Calculated properties

Fe3InSn2 (P6/mmm) | hybrid DFT (HSE06) (remark: not the ground state; doubtful) | volume 19.3 Å³/atom
V2Ni intermetallic (Fmmm), (010) in-plane biaxial strain of -1% | PET-OMat-S (machine-learned potential) | volume 12.3 Å³/atom